r²SCAN + SOC run on Zr2VPd9 (P4/mmm) finished: magnetic anisotropy constant K = -0.013 MJ/m³, E_MAE = -0.015 meV per magnetic atom
r²SCAN with HSE06 band edges run on Hf3SnO8 (P2, no. 3), Hf on the Sn site, growth conditions most conducive to defect formation (remark: further charges may be stable) finished: defect formation energy E^f for a mid-gap Fermi level = -0.07 eV
r²SCAN + SOC run on LiRuF6 (R-3, no. 148) finished: Ru orbital moment for magnetization along [0.01 0.13 1] = -0.030 μ_B, F orbital moment for magnetization along [0.01 0.13 1] = 0.004 μ_B, Ru orbital moment for magnetization along [0.37 1 −0.01] = -0.030 μ_B, F orbital moment for magnetization along [0.37 1 −0.01] = 0.004 μ_B
HSE run on stannite Cu2BeSnS4, Cu on the Be site finished: (0/1-) charge transition level above the VBM = 0.25 eV, (0/1-) charge transition level below the CBM = 0.91 eV
r²SCAN run on MgIr3Si7 (R-3c) finished: electric field gradient Vzz at Ir = 4.02 ×10²¹ V/m², η of the EFG at Ir = 0.11
r²SCAN run on Zn4B6O13 (I-43m, no. 217), calculated at 300 K finished: frequency ω at which the normalized cumulative κL of 100 nm grains reaches 50% = 105 cm-1, frequency ω at which the normalized cumulative κL of 100 nm grains reaches 90% = 534 cm-1
r²SCAN run on Y10PtIn3 (P63/mmc) finished: electric field gradient Vzz at Pt = 50.8 ×10²¹ V/m², η of the EFG at Pt = 0.00
r²SCAN+rVV10 run on BaAg2SnSe4 (I222, no. 23) finished: root-mean-square displacement of Ag along one axis at 0 K = 0.056 Å, root-mean-square displacement of Ba along one axis at 0 K = 0.044 Å, root-mean-square displacement of Sn along one axis at 0 K = 0.040 Å, root-mean-square displacement of Se along one axis at 0 K = 0.047 Å